DFT results

| Compound | Symmetry | System | Method | Remark | Total spin moment per cell [μB] | Highest spin magnetic moment among all atomic sites [μB] |
|---|---|---|---|---|---|---|
| Ge3N4 | I-43d, No. 220 | C_N, sublattice concentration 1/16 | GGA-PBE | - | 1 | 0.425 |
| In2GaAl3N6 | Cm, No. 8 | V_Al⁰ (site 2 of 3), supercell of 36 atoms | GGA-PBEsol | - | 3.001 | 0.422 |
| Pb5Sn3Se8 | P2/m | neutral Se vacancy (site 3 of 5), 32-atom cell | LAK | doubtful | 0.500 | 0.049 |
| GeSe | - | Al_Ge in a sheet, 25% Al doping | LDA (VWN) | doubtful | 0.248 | 0.059 |
| SnGeO4 | P-421m, No. 113 | V_Ge⁰, supercell of 24 atoms | GGA-PBE | - | 3.973 | 0.393 |
| WMoS4 | P-3m1, No. 164 | W_i⁰, supercell of 36 atoms | r2SCAN+rVV10 | doubtful: the moment doesn't fit the electron count, so bands are partly filled on this k-mesh | 3.125 | 1.176 |
| SrSnO3 | R-3, No. 148 | In_Sn, sublattice concentration 1/6 | r²SCAN | - | 1 | 0.149 |
| In4Se3S | P3m1, No. 156 | Hg_In (site 3 of 4), sublattice concentration 1/16 | PBEsol+D3(BJ) | doubtful: a missing or small moment may come from starting with too little spin, or none | 0.000 | 0.000 |
| ScInGa2O6 | R3 | neutral Sc vacancy, 40-atom cell | GGA-PBEsol | - | 2.999 | 0.410 |
| Mn2SiS4 olivine | - | Ga_Si, sublattice concentration 1/4 | GGA-PBEsol | not the ground state; doubtful: the moment doesn't fit the electron count, so bands are partly filled on this k-mesh | 38.81 | 4.293 |
| AlB5N6 | P31m, No. 157 | V_N⁰ (site 3 of 3), supercell of 36 atoms | GGA-PBE | doubtful | 0.125 | 0.007 |
| Li3BN2 | I41/amd, No. 141 | Si_N, sublattice concentration 1/8 | RPBE | doubtful: the moment doesn't fit the electron count, so bands are partly filled on this k-mesh | 0.500 | 0.101 |